Computed values

Mg diffusion along the Al Σ5(001) twist GB (fcc) | DFT-PBEsol (remark: the same calculation in r2SCAN missed its lab check) | E_seg relative to the most stable bulk Al site (negative = bound): -0.21 eV